DFT results

Formula  Symmetry  System  Theory  Remark  Result
Hf6ZrN7  C2/m  +1.6% biaxial strain in the (001) plane  PET-OMat-S (machine-learned potential)  -  energy relative to the unstrained cell 8.525 meV/atom; mean in-plane stress, positive in tension 7.156 GPa
Ga$_4$Sb$_3$As  Cm, No. 8  -1% biaxial strain in the (001) plane  BLYP+D3  -  energy relative to the unstrained cell 1.764 meV/atom; mean in-plane stress, positive in tension -0.975 GPa
CdZnSnO$_4$  Imma, No. 74  +1.6% biaxial strain in the (010) plane, other dimensions held  PET-MAD-S 1.6 (machine-learned potential)  -  energy relative to the unstrained cell 6.038 meV/atom; mean in-plane stress, positive in tension 4.527 GPa
TiSi2C3  P3m1  -1.5% biaxial strain in the (0001) plane  GGA-PBEsol  -  energy relative to the unstrained cell 7.157 meV/atom; mean in-plane stress, positive in tension -7.052 GPa
SbSI  Pnma, No. 62  +1.5% uniaxial strain along [001]  PET-OMAD-S+D3(BJ) (machine-learned potential)  -  energy relative to the unstrained cell 0.527 meV/atom; uniaxial stress, positive in tension 0.427 GPa
MgZnO$_2$  P3m1, No. 156  -2% uniaxial strain along [0001]  SevenNet-l3i5 (machine-learned potential)  -  energy relative to the unstrained cell 1.614 meV/atom; uniaxial stress, positive in tension -1.997 GPa
WMoTe$_4$  -  two-dimensional structure, +6% uniaxial strain along a shortest lattice vector, other dimensions held  GGA-PBE  doubtful  energy relative to the unstrained cell 28.97 meV/atom
zinc-blende GaAs  F-43m  +2% uniaxial strain along [110]  bond-order (force field)  -  energy relative to the unstrained cell 2.997 meV/atom; uniaxial stress, positive in tension 2.118 GPa
SnPbCd2Zn4Te8  Pm  +1.2% biaxial strain in the (010) plane  r²SCAN  -  energy relative to the unstrained cell 1.406 meV/atom; mean in-plane stress, positive in tension 0.629 GPa
Be$_4$CuAl  F$\bar{4}$3m, No. 216  -4.5% biaxial strain in the (110) plane  CHGNet 0.3.0 (machine-learned potential)  -  energy relative to the unstrained cell 20.93 meV/atom; mean in-plane stress, positive in tension -7.951 GPa
ZrHfCN  Cm, No. 8  +3% biaxial strain in the (010) plane, other dimensions held  CHGNet 0.3.0 (machine-learned potential)  -  energy relative to the unstrained cell 33.09 meV/atom; mean in-plane stress, positive in tension 13.32 GPa
Si2CGe  P-4m2  -2% biaxial strain in the (001) plane  DFT-LDA  doubtful  energy relative to the unstrained cell 7.809 meV/atom
ScBiAl$_2$O$_6$  R3, No. 146  +0.8% uniaxial strain along [0001]  MACE-MPA-0 (machine-learned potential)  -  energy relative to the unstrained cell 0.410 meV/atom; uniaxial stress, positive in tension 1.519 GPa
WMoS$_2$Se$_2$  P$\bar{6}$m2, No. 187  +0.5% biaxial strain in the (0001) plane  r2SCAN+D3(BJ)-ATM  -  energy relative to the unstrained cell 0.791 meV/atom; mean in-plane stress, positive in tension 1.297 GPa
CaCO3  Pnma  +1.6% biaxial strain in the (001) plane  PET-OMat-S (machine-learned potential)  -  energy relative to the unstrained cell 1.745 meV/atom; mean in-plane stress, positive in tension 1.360 GPa
Hf$_3$NbO$_8$  Amm2, No. 38  -3% uniaxial strain along [010]  GGA-PBEsol  -  energy relative to the unstrained cell 7.959 meV/atom; uniaxial stress, positive in tension -7.818 GPa
Pb2ZrTiO6  I4mm  -1.6% biaxial strain in the (001) plane  PET-MAD-S 1.6 (machine-learned potential)  -  energy relative to the unstrained cell 4.152 meV/atom; mean in-plane stress, positive in tension -2.663 GPa
InB$_2$N$_3$  Cmc2$_1$, No. 36  +0.75% biaxial strain in the (100) plane  r²SCAN  -  energy relative to the unstrained cell 2.187 meV/atom; mean in-plane stress, positive in tension 5.446 GPa
MgH$_4$ZnO$_4$  P2/m, No. 10  -2.4% biaxial strain in the (100) plane  MACE-MPA-0+D3(BJ) (machine-learned potential)  -  energy relative to the unstrained cell 6.055 meV/atom; mean in-plane stress, positive in tension -5.237 GPa
rhombohedral Sb  R-3m  -1% biaxial strain in the (0001) plane  GGA-PBEsol  -  energy relative to the unstrained cell 1.708 meV/atom; mean in-plane stress, positive in tension -0.858 GPa
BiNbS$_2$Se$_2$  -  two-dimensional structure, +3% biaxial strain in its plane  GGA-PBE  -  energy relative to the unstrained cell 14.42 meV/atom; mean in-plane stress, positive in tension 1.627 N/m
Z phase (NbCrN)  -  -1% biaxial strain in the (001) plane  PET-MAD-S 1.6 (machine-learned potential)  -  energy relative to the unstrained cell 5.116 meV/atom; mean in-plane stress, positive in tension -7.475 GPa
AlBN2  P3m1  -2.4% biaxial strain in the (0001) plane  SevenNet-l3i5 (machine-learned potential)  -  energy relative to the unstrained cell 16.58 meV/atom; mean in-plane stress, positive in tension -13.94 GPa
monoclinic Cu$_2$SnS$_3$  -  +1% biaxial strain in the (001) plane  GGA-PBEsol  -  energy relative to the unstrained cell 1.568 meV/atom; mean in-plane stress, positive in tension 1.392 GPa